Task: estimate the RPBE result for Cl substituting for Co at the Σ3 (112)[1-10] symmetric tilt grain boundary in fluorite CoSi2 (0.96 solute atoms per nm²) (remark: not checked against measurements).
Answer: lowest segregation energy relative to the same kind of site in bulk CoSi2 (negative if bound) -0.56 eV